Computed values

alpha-quartz silica (P3₂21), Sn_{Si}, charge 0, atom: O with 1 Si at 1.61 Å and 1 Sn at 1.91 Å, 1.9 Å from the defect; r2SCAN meta-GGA; QTAIM atomic charge of O in the ground state: -1.43 e; O Bader charge variation ΔQ with respect to the perfect lattice: 0.19 e